Simulation summary

crystal	symmetry	system	method	remark	result
gas-phase dissociative ionization e⁻ + Mg(NHMe)(NEtMe) → Mg(NHMe) + NEtMe⁺ (rearranged) + 2 e⁻	-	-	r²SCAN-D4//ωB97X-D3(BJ)	not checked against measurements	0 K thermochemical threshold energy 8.03 eV
hexagonal La2O3	P-3m1	vacancy of O next to interstitial H, charge +1, at a 6-fold site of O, D3d symmetry, atom: the defect's H, with 6 La and 6 O as neighbours	r²SCAN	the H fills the vacancy	highest local vibrational mode (LVM) frequency with only this atom allowed to move 776 cm⁻¹; Einstein-oscillator wavenumber ν̃_E for one atom vibrating along its second-stiffest axis in an otherwise rigid lattice 697 cm⁻¹; Einstein-oscillator wavenumber ν̃_E for one atom vibrating along its axis of smallest force constant in an otherwise rigid lattice 692 cm⁻¹
AlN	-	complex of Be substituting for Al and a N vacancy defect, total spin moment of 0 μB in the +2 charge state and 1 μB in the +1 charge state	r²SCAN	such values missed their lab check	relaxation energy in charge state +2, from the equilibrium geometry of charge state +1 1.20 eV; Huang–Rhys S of the final charge state +2 after a vertical transition at the geometry of charge state +1 33; effective vibrational energy ħΩ of the charge +2 state along the +2/+1 configuration coordinate 32 meV; relaxation energy in charge state +1, from the equilibrium geometry of charge state +2 1.30 eV; Huang–Rhys S of the final charge state +1 after a vertical transition at the geometry of charge state +2 33; effective vibrational energy ħΩ of the charge +1 state along the +2/+1 configuration coordinate 35 meV
hydroxyl-terminated wurtzite ZnO(0001) with bridging OH at a surface density of 5.6 nm⁻²	-	surface Zn atom (bonded to 3 O, and to N of the adsorbate; 1.2 Å below the adsorbate-free surface's top heavy atom) beside intact adsorbed NH3, adsorbed at an areal density of 0.92/nm²	PBEsol ΔSCF on r²SCAN+rVV10 geometries	the slab has an unscreened polarization field; the slab's own field lowers the top's lines by roughly 0.2 eV against the substrate's; a bond of the surface opens	Zn 2p3/2 core-level shift with respect to the substrate line 0.39 eV
reaction Ru(dmpd)2* + O* → Ru(CH3C(CH)CHC(CH2)CH3)(dmpd)* + OH* on Ru(0001) precovered with 5.0 O per nm²	-	1.59 nm² cell, dmpd: 2,4-dimethylpentadienyl	optB88-vdW//rev-vdW-DF2	the same calculation in rev-vdW-DF2 missed its lab check on clean surfaces' barriers	activation energy relative to the separately adsorbed reactants 1.22 eV
bare Co(0001) surface	-	N atom (in C6H18N3Ti; bonded to 2 C and Ti; one of 2 alike) of the adsorbed product of the step Ti(NMe2)4 → Ti(NMe2)3* + NMe2*, adsorbed at an areal density of 1.19/nm²	r²SCAN on r²SCAN+rVV10 geometries	the product may have lower forms	N Bader charge (ground state) -1.24 e; range of initial-state N 1s core-level shifts among like atoms (max − min) 0.07 eV
Si0.5Ge0.5(100)-(2×1) with one Cl per dimer atom	-	etch step (*Si)GeCl3 + Cl(g) → *Si• + GeCl4(g) (Cl• breaking the last Ge-Si back bond, from the Ge side; once the site has reacted with 2 Cl2), initial bond lengths at one Ge site: Ge–Cl 2.17, 2.17, 2.17 Å, Ge–Si 2.52 Å, cell area 1.22 nm²	rev-vdW-DF2//r²SCAN+rVV10	r2SCAN+rVV10 missed its lab check on barriers; includes the strain of a crowded layer; one random arrangement of the alloy; semilocal DFT tends to lower or remove radicals' barriers; without the halogen atom's spin-orbit coupling	transition-state energy vs. reactants at infinite separation -0.24 eV
an adlayer of Cp on Al-terminated Ni2Al3(10-11)	-	1.21 nm² cell	rev-vdW-DF2	a forced packing, past saturation	work function for an areal density of 5.8 adsorbates per nm² 4.12 eV; layer-averaged Bader charge of the adsorbates at a surface density of 5.8 nm⁻² -0.74 e
clean iridium (111) surface	-	ordered monolayer of the thiol C6HF5S (R-SH → RS* + ½ H2, R = pentafluorophenyl), 1-molecule cell, 2.62 molecules/nm²	r²SCAN+rVV10 on rev-vdW-DF2 geometries	not checked against measurements; a thicker slab probably binds a little more strongly; a ring has leant over, and binds through its carbons	per-molecule reaction energy ΔEr (from the uncoated surface and gaseous reactant, ΔEr < 0 favorable) -2.48 eV
the third transition state in the aqueous cleavage of the Si-N bond of Si(OSiH3)(NH2)2-NHSiH3 (a cluster model of silicon oxynitride) by OH⁻ with N(CH3)4⁺	-	3 further explicit waters, etchant at 1 mol/L, its parts already together, associative path; at this point: Si-N breaks	B3LYP-D4/C-PCM	-	Si(central)–N(leaving) bond length 2.542 Å; imaginary frequency magnitude 110 cm⁻¹
short-circuited Al(111)/wurtzite AlN(0001)/Al(111) capacitor	-	8 cation planes thick, fcc Al strained to fit the film, abrupt single-domain model, polarized from bottom to top, with one N vacancy in the layer of cation plane 5 from the bottom, one per 58 Å², neutral cell, planes counted from the interface that the polarization points away from	r²SCAN+rVV10	not checked against measurements; an electrode reconstructed	band shift ΔE in cation layer 1 (defective minus pristine, Fermi levels aligned) -0.33 eV; band shift ΔE in cation layer 2 (defective minus pristine, Fermi levels aligned) -0.66 eV; band shift ΔE in cation layer 3 (defective minus pristine, Fermi levels aligned) -0.99 eV; band shift ΔE in cation layer 4 (defective minus pristine, Fermi levels aligned) -1.30 eV; band shift ΔE in cation layer 5 (defective minus pristine, Fermi levels aligned) -1.53 eV; band shift ΔE in cation layer 6 (defective minus pristine, Fermi levels aligned) -0.99 eV
cubic BAs	-	diffusion of the Zr_B-Vac_B complex, path: the lowest for long-range travel, charge -2	HSE	a rival form or path lies close; not checked against measurements	activation volume for migration (positive when the barrier increases with pressure) -0.8 Å3; lowest slope of migration energy vs. tensile biaxial strain in the (001) plane among hop orientations -197 meV/%; dE_m/dε for in-plane biaxial strain, (001) plane (ε > 0 in tension, max. over orientations) 154 meV/%; (∂Em/∂ε)_min over orientations, uniaxial stress along [110], tension positive -186 meV/%; largest (most positive) strain coefficient of the migration energy among orientations, under uniaxial tension along [110] 145 meV/%
out-diffusion of chlorine at the (0001) face of titanium	-	chlorine at 1.9 atoms per nm², moving from its lowest energy minimum at depths of 2.15 to 4.3 Å to its lowest at depths up to 2.15 Å	r²SCAN+rVV10 on rescaled rev-vdW-DF2 geometries	not checked against measurements; magnetic, but relaxed without spin; a whole plane shifted sideways, so it may depend on the slab's size; not the effective barrier, as the route passes a lower minimum that would trap the atom	energy of the saddle point relative to the starting site, without zero-point energy 1.75 eV
Ga7AlAs8	F-43m	K on Ga's site, an ordered alloy, on the 24g site with 4 As neighbours at a mean 2.46 Å, with the pure elements as reservoirs	HSE	not checked against measurements	energy of defect formation with the Fermi level at the gap centre 3.65 eV; most stable charge state with the Fermi level at midgap -1 e; defect formation energy at the valence band maximum (q = 0) 3.86 eV; defect formation energy at the valence band maximum (q = -1) 4.40 eV; defect formation energy at the valence band maximum (q = -2) 5.19 eV
Ge	-	In-vacancy complex, total spin moment of 0 μB in the -1 charge state and 1 μB in the -2 charge state	HISS	it has rearranged away from the named sites; the spin is unsure; such barriers missed their lab check, and real ones can be far lower	non-radiative hole-capture barrier by Marcus theory, starting from charge state -2 2.28 eV
TaC	Fm-3m	In diffusing by the vacancy mechanism, occupying the C lattice site, associated with a missing C atom	r²SCAN	not checked against measurements	Eb(solute–vacancy), with Eb > 0 for attraction 0.22 eV